Simulation summary

the reaction of Ru(cymene)(tmm) with CH₃ in the gas phase to form Ru(cyclo[C(CH(CH₂)(CH₃))CHCHC(CH₃)CHCH])(tmm) + CH₄ (cymene: p-cymene, tmm: trimethylenemethane) was studied in ωB97X-D3(BJ), where its ΔS of reaction at 1 bar and 298 K equals -1.5 J/(mol K) and its ΔZPE_rxn equals 0.3 kJ mol⁻¹.
Within PBE0-D3(BJ), the gas-phase reaction ZrCpBr3 → ZrCpBr2 + Br (remark: not checked against measurements) is found to have a reaction entropy ΔSr (298 K, 1 bar) of 137 J/(mol K).
the formation of GeCl and SiCl₄ from GeCl₂ and SiCl₃ via gas-phase abstraction was studied in ωB97X-D3(BJ), where its ΔS of reaction at 1 bar and 298 K equals -38.0 J/(mol K) and its ΔZPE_rxn equals 2.8 kJ mol⁻¹.
Within ωB97X-D3(BJ), the gas-phase reaction SiF₃I + HI → SiF₂I₂ + HF is found to have a ΔS of reaction at 1 bar and 298 K of 1.1 J/(mol K) and a ΔZPE_rxn of 4.6 kJ mol⁻¹.
Within ωB97X-D3(BJ), the gas-phase abstraction Rh(C2H4)2(acac) + F → Rh(CH3C(O)CHC(CH2)O)(C2H4)2 + HF (acac: acetylacetonate) is found to have a ΔS of reaction at 1 bar and 298 K of 17.4 J/(mol K) and a ΔZPE_rxn of -10.4 kJ mol⁻¹.
the formation of VCl₃ and CH₃Cl from VCl₄ and CH₃ via gas-phase abstraction was studied in ωB97X-D3(BJ), where its ΔS of reaction at 1 bar and 298 K equals 19.0 J/(mol K) and its ΔZPE_rxn equals 16.3 kJ mol⁻¹.
the gas-phase reaction HfCpCl3 + Si(OH)(NH2)3 → Hf(OSi(NH2)3)CpCl2 + HCl (second reactant: a molecular model of a silanol on nitride; surface modeled: silicon nitride) was studied in ωB97X-D3(BJ) (remark: the new group bends back onto the metal, which a surface may not allow), where its ΔS of reaction at 1 bar and 298 K equals -67.4 J/(mol K) and its ΔZPE_rxn equals -5.2 kJ mol⁻¹.
the gas-phase reaction Ru(acac)2(CO)2 + C6H5OH → Ru(OC6H5)(acac)(CO)2 + Hacac (second reactant: a molecular model of a phenolic hydroxyl; surface modeled: an oxidised carbon mask, or a resist; Hacac: acetylacetone (enol), acac: acetylacetonate) was studied in ωB97X-D3(BJ) (remark: the new group bends back onto the metal, which a surface may not allow), where its ΔS of reaction at 1 bar and 298 K equals 13.0 J/(mol K) and its ΔZPE_rxn equals -2.8 kJ mol⁻¹.